[PET-OMAD-S (machine-learned potential)] HgGe₂S₂ (space group R3̄m): E_form = -0.20 eV/atom
[GGA-PBEsol] Bi₂Pd₃Hf₃Sb (space group P6̄): average volume per atom = 20.0 Å^3/atom
[PET-OMat-S+D3(BJ) (machine-learned potential)] CsYHgSe3 (space group Cmcm), (110) surface, 4.1 Å film: surface energy γ = 0.56 J/m2
[TM] Co₅Fe(110) slab (space group P4/mmm), 6.9 Å film: total magnetic moment per atom = 1.93 μ_B/atom
[optB86b-vdW] Al₆AgNiTi₄ (space group Imm2): N(E) within ~0.4 eV of EF = 0.705 states/eV per atom
[GGA-PBEsol] GaPbIO6 (space group P312): E_form = -1.08 eV/atom
[r²SCAN] GaAl₂Mn₆B₆ (space group C2/m) (remark: doubtful: the cells may be in different spin or electronic states, so their differences needn't come from the stated change): N(E) within ~0.4 eV of EF = 0.423 states/eV per atom, spin polarization around the Fermi energy = 29.88 %, largest single-site spin moment (m_max) = 1.102 Bohr magnetons
[PBEsol+DMFT] AuFe₃O (space group Cmcm): maximum long-time d-shell magnetic moment in the paramagnetic phase = 2.857 Bohr magnetons, largest instantaneous d-shell moment m_inst = 2.980 Bohr magnetons
[r²SCAN] InRu₂Ta (space group P4/mmm), germanium dopant on an indium site (Ge_In), 1 in 8 (remark: doubtful: the moment doesn't fit the electron count, so bands are partly filled on this k-mesh): cell spin magnetic moment = 1.381 Bohr magnetons, largest single-site spin moment (m_max) = 0.110 Bohr magnetons
[r2SCAN+rVV10] orthorhombic perovskite barium metatitanate, sodium dopant on a titanium site (Na_Ti), 1 in 8: cell spin magnetic moment = 3 Bohr magnetons, largest single-site spin moment (m_max) = 0.273 Bohr magnetons
[r²SCAN] ScBiS3 (space group P21/m), P substituting for S (next to 3 Bi), 1 in 24 (remark: doubtful): computed largest energy gap near the Fermi level = 0.953 eV
[GGA-PBEsol] TaW7 (space group P-4m2), Ti substituting for Ta, 1 in 4: N(E) within ~0.4 eV of EF = 0.549 states/eV per atom
[PET-OMAD-S (machine-learned potential)] Zn4Al (space group C2/m): average volume per atom = 14.6 Å^3/atom
[r²SCAN] Bi₂Ti₂Sr₂OF₂ (space group I4/mmm): N(E) within ~0.2 eV of EF = 0.409 states/eV per atom
[r²SCAN] In5Al3Sb8 (space group Cm), neutral Al interstitial, 48-atom cell, from the pure elements: defect formation enthalpy ΔHf = 2.40 eV
[r²SCAN] Ga₆PAs₅ (space group Pmm2): lattice parameter a = 3.981 Å, b-axis lattice constant = 11.95 Å, unit-cell parameter c = 5.624 Å